Computed values

## Li2CdGe (space group Fm-3m, #225), r²SCAN geometry
r2SCAN + Boltzmann transport with a constant relaxation time results
remark: this method missed its lab check on Hall coefficients for a constant mean free path; the lattice has imaginary phonons at 295 K in one or more functionals; the mean Hall coefficient's sign depends on the scattering that is assumed
ordinary weak-field Hall coefficient at 295 K (negative if electron-like): -1.43 ×10⁻¹⁰ m³/C

## gas-phase dissociative electron attachment e⁻ + CHF2CF2CH2F → CH2FCF2⁻ (as loosely held pieces) + CHF2, parent molecule: 1,1,2,2,3-pentafluoropropane
B2GP-PLYP-D3(BJ)//ωB97X-D3(BJ) results
remark: not checked against measurements
thermochemical threshold energy at 0 K: 1.62 eV